Computed values

We ran PBEsol on NaLa$_2$TlS$_4$ (P2/m, No. 10) and found that its ΔE$_f$ is -1.67 eV atom⁻¹. When ScPdNiGa (F-43m, No. 216) is calculated with LDA, the mean density of states in a window of roughly ±0.2 eV centred on E$_F$ is 0.533 states/eV per atom and the mean magnitude of the group velocity on the Fermi surface is 5.429 10⁵ m/s. We ran MS-PBEl on SrP (P6$_3$/mmc, No. 194) (started as wurtzite) (remark: doubtful: it includes the strain energy of another functional's geometry) and found that its ΔE$_f$ is -0.48 eV atom⁻¹. When WRu$_8$ (I4/mmm, No. 139) is calculated with GFN1-xTB (tight binding), the bulk modulus B$_0$ is 219 GPa. We ran r2SCAN on Zr$_3$O (P6$_3$22, No. 182) (+1.5% biaxial strain in the (11-20) plane) and found that its computed electronic band gap is 0.00 eV. When AgZnGaSe$_3$ (Cm, No. 8) (+1.5% uniaxial strain along [010]) is calculated with PBEsol (remark: doubtful: the gap is so narrow that the bands may be crossed or inverted), the computed smallest valence-to-conduction band gap at the same k-point is 0.058 eV. When CePtPO (P4/nmm, No. 129) (at 16 GPa) is calculated with r2SCAN, the mean density of states in a window of roughly ±0.2 eV centred on E$_F$ is 0.862 states/eV per atom. When moganite (SiO$_2$) (C2/c, No. 15) (-1.5% uniaxial strain along [100]) is calculated with r2SCAN, the longest O–X distance (X = first-shell neighbor) is 1.621 angstrom and the mean strain normal to the load axis is 0.169 %. When Zr$_2$Nb$_3$CrN$_6$ (P3m1, No. 156) is calculated with r2SCAN, the net magnetic moment μ is 0.21 μB per atom. When Hf$_3$ZrO$_8$ (I-42m, No. 121) (-2% biaxial strain in the (001) plane) is calculated with HSE06@PBE, the computed smallest valence-to-conduction band gap at the same k-point is 6.482 eV. When MnCo$_2$Al$_3$ (I4/mmm, No. 139) is calculated with r2SCAN+SOC (remark: doubtful: the run may have ended in a false, metastable or unconverged electronic or spin state), the mean density of states in a window of roughly ±0.4 eV centred on E$_F$ is 0.534 states/eV per atom, the maximum atom-resolved spin moment is 3.062 μB and the max. abs. orbital moment on a single atom is 0.022 μB. We ran PBEsol on CaPdNiGa$_2$ (I-4m2, No. 119) (at 2.5 GPa) and found that its volume is 16.8 Å³ per atom. We ran PET-MAD-S 1.6 (machine-learned potential) on Mg2ZnAl2 (P2/m) (remark: doubtful) and found that its ΔE$_f$ is 0.02 eV atom⁻¹. When Sr$_2$Ga$_2$Bi (Cmmm, No. 65) (+1% biaxial strain in the (001) plane) is calculated with r2SCAN, the volume is 29.8 Å³ per atom. We ran MACE-MPA-0 (machine-learned potential) on YTaN2 (P3m1) (P3m1 order with 12% unlike pairs) and found that its volume is 12.4 Å³ per atom. When CrMoP$_2$ (P-6m2, No. 187) (P-6m2 order with 12% unlike pairs) is calculated with vdW-DF-cx, the mean density of states in a window of roughly ±0.4 eV centred on E$_F$ is 0.547 states/eV per atom. When Mg$_2$YSbO$_6$ (R3, No. 146) is calculated with WC, the electron effective mass is 0.42 m₀. We ran r2SCAN+rVV10 on HfNbSe$_3$Te (P3m1, No. 156) and found that its elastic constant C$_{33}$ is 41.08 GPa, its elastic constant C$_{44}$ is 13.16 GPa and its Poisson's ratio (Hill) is 0.212. We ran r2SCAN on Ti$_4$C$_3$As (R-3m, No. 166) and found that its ΔE$_f$ is -1.02 eV atom⁻¹. We ran MACE-MPA-0 (machine-learned potential) on Co$_2$PdPtFe$_8$ (C2/m, No. 12) and found that its lowest Γ-point phonon frequency excluding acoustic modes (imaginary reported as negative) is 46.93 cm⁻¹. We ran PET-OMat-S (machine-learned potential) on Zn$_4$P$_6$N$_{12}$S (I-43m, No. 217) and found that its volume is 12.2 Å³ per atom. We ran rev-vdW-DF2 on TiPtS$_4$ (P-3m1, No. 164) and found that its volume is 18.9 Å³ per atom. We ran TASK on C30H32N2O2 (P-1) (at 3 GPa) and found that its computed electronic band gap is 0.85 eV. When Nb2Pd2GeSi (Pmc21) is calculated with PET-OMat-S (machine-learned potential) (remark: without LO-TO splitting), the highest phonon wavenumber at q = 0 (without LO–TO splitting) is 372 cm⁻¹.